| Formula | Symmetry | Case | Theory | Remark | Result |
|---|---|---|---|---|---|
| α-quartz O2Si | P3_221 | O–O complex (O_i–O_i), charge -1, spin 1/2, about C1 symmetry, nucleus: O with 2 Si at 1.60 to 1.61 Å, 2.63 Å from the atom with the most spin | r2SCAN on HSE06 geometries | in a test radical the isotropic part was over 25% off the all-electron value | ¹⁷O hyperfine coupling (A_xx + A_yy + A_zz)/3 -5.64 MHz; anisotropic ¹⁷O hyperfine coupling constant b (A∥ = a + 2b) -1.62 MHz |
| InGaZnO4 | P2/m | N on O's site next to a vacancy of In, Ga and Zn ordered in rows, charge 0, spin 1, on the In site with 6 O at a mean 2.19 Å and the O site with 1 Ga and 3 In at a mean 2.15 Å, about C1 symmetry, nucleus: O with 1 N at 1.23 Å, part of the defect, 1.23 Å from the atom with the most spin | PBEsol on HSE06 geometries | - | ¹⁷O hyperfine coupling (A_xx + A_yy + A_zz)/3 -13.4 MHz; anisotropic ¹⁷O hyperfine coupling constant b (A∥ = a + 2b) 35.3 MHz; ¹⁷O quadrupolar coupling constant C_Q -5.55 MHz; net unpaired spin inside the atomic Voronoi polyhedron 0.794 electrons |